## As2O9V3 (space group P4bm)
r2SCAN+U results
remark: the magnetic order is undecided
net magnetic moment μ: 0.1 μ_B/atom